compound  system  method  remark  result
polar orthorhombic (Pca21) Hf0.5Zr0.5O2 with Sc on 12.5% of the cation sites and compensating vacancies on 3.12% of the O sites  stress-free, one quasi-random Hf14Zr14Sc4O62 cell  r2SCAN+rVV10  not checked against measurements  calculated energy band gap (counting any defect levels) 4.1 eV
layered hexagonal (held flat) Al0.83Sc0.17N with Lu on 8.33% of the cation sites  stress-free, one quasi-random Al36Sc8Lu4N48 cell  HSE06 on r2SCAN+rVV10 geometries  this method missed its lab check  calculated energy band gap (counting any defect levels) 3.1 eV
wurtzite Ga0.75Sc0.25N doped with 2.08% Gd on the cation sites  fully relaxed, single Ga35Sc12GdN48 SQS  HSE06  this method missed its lab check; 4f levels left out  calculated energy band gap (counting any defect levels) 3.6 eV
Gd,Si-codoped polar orthorhombic (Pca2_1) ZrO2 with Gd on 12.5% and Si on 6.25% of the cation sites and compensating vacancies on 3.12% of the O sites  cell relaxed to zero stress, single Zr26Gd4Si2O62 SQS, lowest-energy polarization inversion path found with no imposed uniformity, 32 f.u.  HSE06 on r2SCAN+rVV10 geometries  the polar phase is strongly distorted; 4f levels left out  calculated energy band gap (at the transition state) 4.5 eV